DFT results

rev-vdW-DF2 gives HgSeWO6 [P-42_1m, no. 113] a density of 7.462 g/cm³, a mean distance to the nearest neighbour of 1.841 Å, a lattice constant a of 5.226 Å, a lattice constant c of 9.117 Å and a mean distance from the Se site to its 4 nearest neighbours of 1.924 Å.

PBE predicts that Mn2BiCl [P-6m2, no. 187] has a density of 6.176 g/cm³, a mean distance to the nearest neighbour of 2.847 Å, a lattice constant a of 4.117 Å, a lattice constant c of 6.489 Å and a mean distance from the Bi site to its 6 nearest neighbours of 2.814 Å.

PBEsol predicts that BAlAsBi [R3m, no. 160] has a density of 6.120 g/cm³, a mean distance to the nearest neighbour of 2.249 Å, a lattice constant a of 3.928 Å, a lattice constant c of 19.60 Å and a mean distance from the Bi site to its 3 nearest neighbours of 2.408 Å.

LDA predicts that HfGe2SiO8 [C2/m, no. 12] has a density of 7.024 g/cm³, a mean distance to the nearest neighbour of 1.831 Å, a lattice constant a of 8.697 Å, a lattice constant b of 5.877 Å, a lattice constant c of 4.441 Å and a β of the conventional cell of 91.69 °.